Simulation summary

amorphous Ga2O3, O atom (bonded to 3 Ga; 2.66 Å from the defect) at an O vacancy holding one H (charge -1; as H on metal; the missing O was bonded to 3 Ga; nearest metals Ga at 1.9 Å, Ga at 2.0 Å, Ga at 2.2 Å, Ga at 3.0 Å and Ga at 3.2 Å) by r²SCAN (remark: not checked against measurements; a learned potential made the glass; metals trap two of the electrons; without the cell's charged background, about 0.2 eV higher per unit of positive charge; with the core hole its sign may differ) -> initial-state O 1s binding-energy shift (relative to its element's mean in the defect-free film) -0.01 eV, initial-state O 1s binding-energy shift (relative to the same atom without the defect) 0.03 eV
amorphous oxide of Ga and Zn in the atomic ratio 1:1, O atom (neighbours Ga at 1.84 Å (which has 3 O), Ga at 1.87 Å (4 O), Zn at 2.09 Å (4 O); 2.07 Å from the defect) at an O vacancy holding one H (charge +1; as H on metal; the missing O was bonded to 2 Ga and 1 Zn; nearest metals Ga at 1.5 Å, Ga at 2.1 Å, Zn at 2.3 Å, Ga at 3.3 Å and Ga at 3.4 Å) by r²SCAN (remark: not checked against measurements; a learned potential made the glass; without the cell's charged background, about 0.2 eV higher per unit of positive charge; with the core hole its sign may differ) -> initial-state O 1s binding-energy shift (relative to its element's mean in the defect-free film) 0.17 eV, initial-state O 1s binding-energy shift (relative to the same atom without the defect) 0.70 eV
amorphous In-Ga-Zn oxide (In:Ga:Zn = 3:2:1), O atom (bonded to 4 In; 3.78 Å from the defect) at an O vacancy holding one H (charge -1; as H on metal; the missing O was bonded to 1 In, 1 Ga and 1 Zn; nearest metals In at 1.7 Å, Ga at 1.8 Å, Ga at 2.7 Å, Ga at 3.1 Å and In at 3.7 Å) by r²SCAN (remark: not checked against measurements; a learned potential made the glass; metals trap two of the electrons, and in HSE06 such forms are almost never as stable as charge +1; includes a lasting rearrangement of the glass; without the cell's charged background, about 0.2 eV higher per unit of positive charge; with the core hole its sign may differ) -> initial-state O 1s binding-energy shift (relative to its element's mean in the defect-free film) -0.45 eV, initial-state O 1s binding-energy shift (relative to the same atom without the defect) 0.08 eV
amorphous oxide of In and Zn in the atomic ratio 5:1, O atom (bonded to 3 In and 1 Zn; 2.65 Å from the defect) at an O vacancy with one H 2.8 Å away (charge -1; as H on metal; the missing O was bonded to 2 In and 1 Zn; the metals nearest to the vacant site are In at 1.8 Å, Zn at 1.9 Å, In at 2.5 Å, Zn at 2.7 Å and In at 3.6 Å) by r²SCAN (remark: not checked against measurements; a learned potential made the glass; it may ionize in a larger cell; metals trap two of the electrons, and in HSE06 such forms are almost never as stable as charge +1; without the cell's charged background, about 0.2 eV higher per unit of positive charge; with the core hole its sign may differ) -> initial-state O 1s binding-energy shift (relative to its element's mean in the defect-free film) 0.14 eV, initial-state O 1s binding-energy shift (relative to the same atom without the defect) 0.10 eV
amorphous oxide of Ga and Zn in the atomic ratio 5:1, O atom (bonded to 1 Ga and 2 Zn; 3.49 Å from the defect) at an O vacancy holding one H (charge +1; as H on metal; the missing O was bonded to 3 Ga; nearest metals Ga at 1.9 Å, Ga at 2.0 Å, Ga at 2.3 Å, Ga at 3.4 Å and Ga at 3.4 Å) by r²SCAN (remark: not checked against measurements; a learned potential made the glass; without the cell's charged background, about 0.2 eV higher per unit of positive charge; with the core hole its sign may differ) -> initial-state O 1s binding-energy shift (relative to its element's mean in the defect-free film) -0.24 eV, initial-state O 1s binding-energy shift (relative to the same atom without the defect) 0.12 eV
amorphous oxide of In and Zn in the atomic ratio 2:1, O atom (bonded to 2 In and 1 Zn; to 3 In and 1 Zn without the defect; 3.34 Å from the defect) at interstitial H (charge -1; as a hydroxyl; nearest metals Zn at 2.4 Å, In at 2.6 Å, In at 2.7 Å, Zn at 2.8 Å and In at 2.9 Å) by r²SCAN (remark: not checked against measurements; a learned potential made the glass; it may ionize in a larger cell; metals trap two of the electrons, and in HSE06 such forms are almost never as stable as charge +1; includes a lasting rearrangement of the glass; without the cell's charged background, about 0.2 eV higher per unit of positive charge; with the core hole its sign may differ) -> initial-state O 1s binding-energy shift (relative to its element's mean in the defect-free film) 0.09 eV, initial-state O 1s binding-energy shift (relative to the same atom without the defect) 0.18 eV
non-crystalline In–Ga–Zn oxide with [In]:[Ga]:[Zn] = 1:3:2, O atom (bonded to 2 In and 1 Ga; 3.66 Å from the defect) at interstitial H (charge -1; as a hydroxyl; nearest metals Ga at 2.4 Å, Zn at 2.4 Å, In at 2.7 Å, Ga at 3.0 Å and Ga at 3.0 Å) by r²SCAN (remark: not checked against measurements; a learned potential made the glass; metals trap two of the electrons, and in HSE06 such forms are almost never as stable as charge +1; without the cell's charged background, about 0.2 eV higher per unit of positive charge; with the core hole its sign may differ) -> initial-state O 1s binding-energy shift (relative to its element's mean in the defect-free film) -0.54 eV, initial-state O 1s binding-energy shift (relative to the same atom without the defect) -0.37 eV
amorphous In-Ga-Zn oxide (In:Ga:Zn = 2:3:1), O atom (bonded to 2 In and 2 Ga; 3.45 Å from the defect) at interstitial H (charge +1; as a hydroxyl; nearest metals Ga at 2.5 Å, In at 2.6 Å, Ga at 2.7 Å, In at 2.9 Å and Ga at 2.9 Å) by r²SCAN (remark: not checked against measurements; a learned potential made the glass; without the cell's charged background, about 0.2 eV higher per unit of positive charge; with the core hole its sign may differ) -> initial-state O 1s binding-energy shift (relative to its element's mean in the defect-free film) 0.64 eV, initial-state O 1s binding-energy shift (relative to the same atom without the defect) -0.18 eV